First-principles data

formula  symmetry  system  theory  remark  result
CaVAlO4  Pnma, no. 62  substitutionally disordered alloy  r2SCAN+U  -  ⟨d_NN(V–O)⟩ 2.03 Å; ⟨d_NN(Al–O)⟩ 1.95 Å
Rb2CrO4 (100)  Pnma, no. 62  terminated by Rb over O, from the bulk band edges  HSE06  -  electron affinity 1.98 eV
La4As3 (100)  I-43d, no. 220  terminated by As over 2 La and, on the other side, terminated by 2 La over 2 As  r2SCAN+rVV10  -  mean specific surface energy 1.13 J/m^2; average isotropic surface stress (positive = tensile) 0.3 N/m
MgRh4 (101)  I4/m, no. 87  terminated by Rh over Rh, Rh and Rh  r²SCAN  -  vacuum work function 4.71 eV
Bi2O2.25S0.75  P21/c, no. 14  substitutionally disordered alloy  HSE06  The cell didn't keep the structure that is given, since its atoms moved up to 1.2 Å from their sites, so its values are those of a distorted form  theoretical VBM–CBM gap 2.40 eV
HfZrO4  Pc, no. 7  La–La complex (LaHf–LaHf), alloy with ordered site occupancy  r²SCAN  the host may rearrange around La_Hf–La_Hf(+2); La_Hf–La_Hf can rearrange into a lower defect  metastable (+/2+) double donor level above the valence band -0.08 eV
Be2Te7Cl6  Pnnm, no. 58  Cl vacancy (VCl), Wyckoff position 8h (0.14, 0.15, 0.15), chemical potentials set by the host's decomposition phases  r2SCAN+rVV10 with HSE06 band edges  -  formation energy (charge +1, Fermi level at VBM) 0.35 eV; formation energy (charge -1, Fermi level at VBM) 2.27 eV
Sr0.9Ca0.1WO4  I41/a, no. 88  substitutionally disordered alloy  r²SCAN  -  energy of mixing 2.1 meV per atom; enthalpic interaction parameter 0.138 eV per shared site; density ρ 6.31 g cm⁻³; relative volume deviation from Vegard's law 0.1 %
Zn4P6N12S  I-43m, no. 217  C on the N site (CN)  r2SCAN with HSE06 band edges  -  PL FWHM (300 K, electron capture, initial charge 0) 0.66 eV
Zn(Cr0.25Fe0.75)2O4  Fd-3m, no. 227  substitutionally disordered alloy  r2SCAN+U  -  ⟨d_NN(Cr–O)⟩ 2.00 Å; ⟨d_NN(Fe–O)⟩ 2.03 Å
α-quartz SiO2  P3221  C on Si's site next to N on O's site  r²SCAN  -  E_rel (lowest found at r = 3.53 Å, q = -1, zero at the nearest pair) 0.62 eV; E_rel (lowest found at r = 3.62 Å, q = -1, zero at the nearest pair) 0.86 eV
LiGaGe (10-11)  P63mc, no. 186  terminated by Ga over LiGe and, on the other side, terminated by Li over Ga  r²SCAN  -  mean specific surface energy 0.89 J/m^2; average isotropic surface stress (positive = tensile) 0.8 N/m
alpha-Al2O3  R-3c  N on O's site next to a vacancy of O  HSE06  -  (0/+) donor level above the valence band 4.09 eV; (0/+) donor level below the conduction band 4.02 eV; (-/0) acceptor level above the valence band 4.66 eV; (-/0) acceptor level below the conduction band 3.45 eV
SrHfO3  Pnma  Ce on Sr's site  HSE06  further charges may be stable  (+/2+) double donor level above the valence band 1.78 eV; (+/2+) double donor level below the conduction band 4.08 eV; (0/+) donor level above the valence band 5.82 eV; (0/+) donor level below the conduction band 0.04 eV
BaPtAuAl5 (001)  Imm2, no. 44  terminated by half a plane of BaAl over 2 Al and Pt and, on the other side, terminated by half a plane of BaAl over 2 Al and Au  r²SCAN  -  mean specific surface energy 1.09 J/m^2; average isotropic surface stress (positive = tensile) 0.4 N/m
CsUVO6 (001)  P21/c, no. 14  terminated by O over V, from the bulk band edges  HSE06  -  IP 7.94 eV